Simulation summary

[r2SCAN+rVV10 with HSE06 band edges] hexagonal thallium indium disulfide (0001)/titanium dioxide (101) (I41/amd) heterojunction: VBO (TlInS2 relative to TiO2) = 3.47 eV, CBO (TlInS2 relative to TiO2) = 0.666 eV
[r2SCAN+rVV10 with HSE06 band edges] cubic rubidium germanium iodide (110)/tetragonal HgCdTe2(100) [zincblende (110)] heterojunction: VBO (RbGeI3 relative to HgCdTe2) = 0.728 eV, CBO (RbGeI3 relative to HgCdTe2) = 0.653 eV
[r2SCAN+rVV10 with HSE06 band edges] zircon-type zirconium silicate (100)/cubic aluminum antimonide (110) heterojunction: VBO (ZrSiO4 relative to AlSb) = -4.53 eV, CBO (ZrSiO4 relative to AlSb) = 0.408 eV
[r2SCAN+rVV10 with HSE06 band edges] monoclinic ditellurium pentoxide (001)/monoclinic zirconium trisulfide (001) heterojunction: VBO (Te2O5 relative to ZrS3) = -1.79 eV, CBO (Te2O5 relative to ZrS3) = -0.418 eV
[r2SCAN+rVV10 with HSE06 band edges] P42/mnm ZnF2(100) on I4/mmm Na2HgO2(001): VBO (ZnF2 relative to Na2HgO2) = -5.11 eV, CBO (ZnF2 relative to Na2HgO2) = -1.74 eV
[r2SCAN+rVV10 with HSE06 band edges] cubic germanium telluride (100)/cubic silver hexafluoroantimonate (100) heterojunction: VBO (GeTe relative to AgSbF6) = 2.79 eV, CBO (GeTe relative to AgSbF6) = -0.264 eV
[r2SCAN+rVV10 with HSE06 band edges] P-4m2 AlInP2(100) [zincblende (110)] on F-43m BN(110): VBO (AlInP2 relative to BN) = 1.76 eV, CBO (AlInP2 relative to BN) = -1.84 eV
[r2SCAN+rVV10 with HSE06 band edges] Pbca HfO2(010) on Pcca BiGaO3(100), fit 3: VBO (HfO2 relative to BiGaO3) = -1.04 eV, CBO (HfO2 relative to BiGaO3) = 2.03 eV
[r2SCAN+rVV10 with HSE06 band edges] orthorhombic Bi2GeO5(100)/cubic strontium titanate (100) heterojunction: VBO (Bi2GeO5 relative to SrTiO3) = -0.538 eV, CBO (Bi2GeO5 relative to SrTiO3) = -0.342 eV
[r2SCAN+rVV10 with HSE06 band edges] cubic aluminum antimonide (100)/hexagonal cadmium sulfide (10-10) heterojunction: VBO (AlSb relative to CdS) = 1.87 eV, CBO (AlSb relative to CdS) = 1.23 eV
[r2SCAN+rVV10 with HSE06 band edges] tetragonal Zr3GeO8(103)/tetragonal AlInP2(100) [zincblende (110)] heterojunction: VBO (Zr3GeO8 relative to AlInP2) = -2.73 eV, CBO (Zr3GeO8 relative to AlInP2) = 0.798 eV
[r2SCAN+rVV10 with HSE06 band edges] hexagonal praseodymium bromide (11-20)/tetragonal boron arsenate (100) heterojunction (remark: 4f levels left out): VBO (PrBr3 relative to BAsO4) = 3.71 eV, CBO (PrBr3 relative to BAsO4) = 1.27 eV
[r2SCAN+rVV10 with HSE06 band edges] orthorhombic barium zinc fluoride (010)/zircon-type hafnium silicate (100) heterojunction: VBO (BaZnF4 relative to HfSiO4) = -1.16 eV, CBO (BaZnF4 relative to HfSiO4) = -1.28 eV
[r2SCAN+rVV10 with HSE06 band edges] Fm-3m Ar(110) on R-3c Al2O3(01-12), fit 3: VBO (Ar relative to Al2O3) = -3.20 eV, CBO (Ar relative to Al2O3) = -0.986 eV
[r2SCAN+rVV10 with HSE06 band edges] Cmc21 HfGeTe4(010) on Fm-3m CaF2(110): VBO (HfGeTe4 relative to CaF2) = 4.54 eV, CBO (HfGeTe4 relative to CaF2) = -4.31 eV
[r2SCAN+rVV10 with HSE06 band edges] cubic barium selenide (100)/cubic antiperovskite Ca3PN(100) heterojunction: VBO (BaSe relative to Ca3PN) = -2.31 eV, CBO (BaSe relative to Ca3PN) = -1.26 eV